Simulation summary

We ran PET-MAD-S 1.6 (machine-learned potential) on tetragonal W2IrPt (P4/mmm) (remark: without LO-TO splitting) and found that its ω_max(Γ) is 188 1/cm. When rhombohedral SrMgSe2 (R-3m) (+1.5% biaxial strain in the (0001) plane, other dimensions held) is calculated with PBEsol, the computed VBM–CBM gap is 2.05 eV. When Mg2VTaN4 (P2/m) is calculated with PBEsol, the density of states within about 0.2 eV of the Fermi energy is 0.384 states/eV per atom, the spin polarization P close to the Fermi level is 38.21 %, the G_Hill is 157.3 GPa, the aggregate Young's modulus Y (VRH) is 378.1 GPa, the maximum site-projected spin moment is 0.843 μB and the Poisson's ratio (Hill) is 0.202. We ran r2SCAN on rhombohedral In3Ga2AsBi4 (R3m) and found that its formation energy from the elements is -0.09 eV atom⁻¹.